Calculated properties

According to r2SCAN+rVV10 with HSE06 band edges, a MgBr₂/MoSTe heterobilayer (remark: this method failed a lab check: barrier for holes) has a hole barrier from MoSTe into MgBr₂ of 3.34 eV.
According to r2SCAN+rVV10 with HSE06 band edges, a MoSTe/MoTe₂ heterobilayer (remark: this method failed a lab check: barrier for holes) has a hole barrier from MoTe₂ into MoSTe of -0.291 eV.
According to r2SCAN+rVV10 with HSE06 band edges, a MoSeTe/MoₓW₁₋ₓSe₂ (x = 0.25) heterobilayer (remark: this method failed a lab check: barrier for holes) has a hole barrier from Mo₀.₂₅W₀.₇₅Se₂ into MoSeTe of -0.321 eV.
At the r2SCAN+rVV10 with HSE06 band edges level, a LaOI/InSe heterobilayer (remark: this method failed a lab check: barrier for holes) shows a hole barrier from InSe into LaOI of 0.530 eV.
At the r2SCAN+rVV10 with HSE06 band edges level, a ZrSSe/WSSe heterobilayer (remark: this method failed a lab check: barrier for holes) shows a hole barrier from WSSe into ZrSSe of 1.05 eV.
According to r2SCAN+rVV10 with HSE06 band edges, a Mg(OH)₂/MoSi₂N₄ heterobilayer (remark: this method failed a lab check: barrier for holes) has a hole barrier from MoSi₂N₄ into Mg(OH)₂ of -0.368 eV.
According to r2SCAN+rVV10 with HSE06 band edges, a MoₓW₁₋ₓSe₂ (x = 0.25)/WTeSe heterobilayer (remark: this method failed a lab check: barrier for holes) has a hole barrier from WTeSe into Mo₀.₂₅W₀.₇₅Se₂ of -0.0470 eV.
At the r2SCAN+rVV10 with HSE06 band edges level, a MoSSe/phosphorene heterobilayer (remark: this method failed a lab check: barrier for holes) shows a hole barrier from phosphorene into MoSSe of 0.206 eV.
At the r2SCAN+rVV10 with HSE06 band edges level, a CdPSe₃/GeI₂ heterobilayer (remark: this method failed a lab check: barrier for holes) shows a hole barrier from GeI₂ into CdPSe₃ of -0.0276 eV.
According to r2SCAN+rVV10 with HSE06 band edges, a BN/HfSSe heterobilayer (remark: this method failed a lab check: barrier for holes) has a hole barrier from HfSSe into BN of 0.497 eV.
According to r2SCAN+rVV10 with HSE06 band edges, a MoSTe/MoₓW₁₋ₓS₂ (x = 0.25) heterobilayer (remark: this method failed a lab check: barrier for holes) has a hole barrier from Mo₀.₂₅W₀.₇₅S₂ into MoSTe of -1.16 eV.
At the r2SCAN+rVV10 with HSE06 band edges level, a MoTe₂/MoₓW₁₋ₓTe₂ (x = 0.25) heterobilayer (remark: this method failed a lab check: barrier for holes) shows a hole barrier from Mo₀.₂₅W₀.₇₅Te₂ into MoTe₂ of 0.270 eV.
At the r2SCAN+rVV10 with HSE06 band edges level, PbI2 on SnS (remark: this method failed a lab check: barrier for holes) shows a hole barrier from SnS into PbI₂ of 1.71 eV.
According to r2SCAN+rVV10 with HSE06 band edges, a LaOI/Bi₂Se₃ heterobilayer (remark: this method failed a lab check: barrier for holes) has a hole barrier from Bi₂Se₃ into LaOI of 0.685 eV.
According to r2SCAN+rVV10 with HSE06 band edges, a GaS/TiNBr heterobilayer (remark: this method failed a lab check: barrier for holes) has a hole barrier from TiNBr into GaS of -0.135 eV.
At the r2SCAN+rVV10 with HSE06 band edges level, WSi2N4 on PtSeS (remark: this method failed a lab check: barrier for holes) shows a hole barrier from PtSeS into WSi₂N₄ of -1.01 eV.
At the r2SCAN+rVV10 with HSE06 band edges level, a HfS₂/MoTe₂ heterobilayer (remark: this method failed a lab check: barrier for holes) shows a hole barrier from MoTe₂ into HfS₂ of 1.68 eV.
According to r2SCAN+rVV10 with HSE06 band edges, Bi2Te2Se on InSe (remark: this method failed a lab check: barrier for holes) has a hole barrier from InSe into Bi₂Te₂Se of -0.776 eV.
At the r2SCAN+rVV10 with HSE06 band edges level, a ZrNCl/GeS heterobilayer (remark: this method failed a lab check: barrier for holes) shows a hole barrier from GeS into ZrNCl of 1.93 eV.
At the r2SCAN+rVV10 with HSE06 band edges level, a HfS₃/HfSeS heterobilayer (remark: this method failed a lab check: barrier for holes) shows a hole barrier from HfSeS into HfS₃ of 0.439 eV.
According to r2SCAN+rVV10 with HSE06 band edges, HfS3 on PtSTe (remark: this method failed a lab check: barrier for holes) has a hole barrier from PtSTe into HfS₃ of 1.54 eV.
At the r2SCAN+rVV10 with HSE06 band edges level, a BN/ZrNBr heterobilayer (remark: this method failed a lab check: barrier for holes) shows a hole barrier from ZrNBr into BN of -0.320 eV.
According to r2SCAN+rVV10 with HSE06 band edges, MoSeS on Mo0.75W0.25S2 (remark: this method failed a lab check: barrier for holes) has a hole barrier from Mo₀.₇₅W₀.₂₅S₂ into MoSeS of 0.131 eV.
According to r2SCAN+rVV10 with HSE06 band edges, an InSe/PtSeS heterobilayer (remark: this method failed a lab check: barrier for holes) has a hole barrier from PtSeS into InSe of -0.305 eV.
At the r2SCAN+rVV10 with HSE06 band edges level, a LaOI/WTeSe heterobilayer (remark: this method failed a lab check: barrier for holes) shows a hole barrier from WTeSe into LaOI of 1.61 eV.
At the r2SCAN+rVV10 with HSE06 band edges level, a ZrSe₂/PtTeSe heterobilayer (remark: this method failed a lab check: barrier for holes) shows a hole barrier from PtTeSe into ZrSe₂ of 0.297 eV.
According to r2SCAN+rVV10 with HSE06 band edges, a CaFI/WSe₂ heterobilayer (remark: this method failed a lab check: barrier for holes) has a hole barrier from WSe₂ into CaFI of 1.80 eV.
According to r2SCAN+rVV10 with HSE06 band edges, a PtS₂/BiOI heterobilayer (remark: this method failed a lab check: barrier for holes) has a hole barrier from BiOI into PtS₂ of 0.0827 eV.
At the r2SCAN+rVV10 with HSE06 band edges level, InOCl on PdSe2 (remark: this method failed a lab check: barrier for holes) shows a hole barrier from PdSe₂ into InOCl of 2.74 eV.
At the r2SCAN+rVV10 with HSE06 band edges level, an In2Se3-tet/HfS₂ heterobilayer (remark: this method failed a lab check: barrier for holes) shows a hole barrier from HfS₂ into In₂Se₃-tet of -1.32 eV.
At the r2SCAN+rVV10 with HSE06 band edges level, PtS2 on PdSe2 (remark: this method failed a lab check: barrier for holes) shows a hole barrier from PdSe₂ into PtS₂ of 0.819 eV.
At the r2SCAN+rVV10 with HSE06 band edges level, a WS₂/Bi₂Se₃ heterobilayer (remark: this method failed a lab check: barrier for holes) shows a hole barrier from Bi₂Se₃ into WS₂ of -0.433 eV.